Within DFT (r2SCAN), neutral interstitial S (Sᵢ) in Nb4 S2 Se2 Ta1 (#12) (27-atom cell, from the pure elements) is found to have a formation energy E_f of 2.99 eV.

A 2D sheet of Hf1 S4 Sn1 (#15) (2 layers) was studied in HLE17, where its ionisation energy equals 8.36 eV.